Compound, Space group, Case, Functional, Remark, Result
L12 Al3Ti, "Pm-3m, cubic", "(111) slab, 4.6 Å slab", LDA (VWN), -, DOS within ~0.2 eV of E_F 1.019 states/eV per atom
Ba3BiNaO6, "R-3c, rhombohedral", "F_O, 1 in every 24 substituted", HISS, doubtful, calculated largest eigenvalue gap in the neighborhood of the Fermi level 1.725 eV
Ba2Hf3O12Pb2Zr, "P-4m2, tetragonal", -, DFT (PBEsol), -, mean atomic volume 14 Å³/atom
UV2, "Fd-3m, cubic", "La_U, 1 in every 8 substituted", HSE06 hybrid DFT, -, DOS within ~0.4 eV of E_F 1.141 states/eV per atom
S6Sn2Te, "P-31m, trigonal", "2D form, 2 monolayers", rev-vdW-DF2, -, ionization potential (IP) 6.2 eV
beta′-MoO3, P21/c, "P substituting for Mo (4-fold site), 1 in 8", DFT-LDA, -, net spin magnetic moment per cell 1 Bohr magnetons; max. atomic spin moment m_s 0.429 Bohr magnetons
Fe5Si, "P4/mmm, tetragonal", "Pb_Si, 1 in every 4 substituted", PET-OMat-S (machine-learned potential), -, substitutional energy 3.9 eV
D022 NbPd3, "I4/mmm, tetragonal", "Y_Nb, 1 in every 9 substituted", BEEF-vdW, doubtful: it includes the strain energy of another functional's geometry, substitutional energy -1.6 eV
Ag4Cu, P4/mmm, -, PET-MAD-S 1.6 (machine-learned potential), -, mean atomic volume 16 Å³/atom
Hf4MoPd3, "P4/mmm, tetragonal", "(110) slab, 9.2 Å slab", r2SCAN meta-GGA, -, DOS within ~0.2 eV of E_F 0.887 states/eV per atom
CdSnSe2, P-1, "neutral Cd-on-Sn antisite (site 2 of 2), 24-atom cell, from the pure elements", DFT-LDA, doubtful: it includes the strain energy of another functional's geometry, defect formation energy 0.1 eV
Ge3Se3SnTe, "Cm, monoclinic", "(010) slab, 10.1 Å slab", HSE06 hybrid DFT, -, calculated minimum direct energy gap 1.418 eV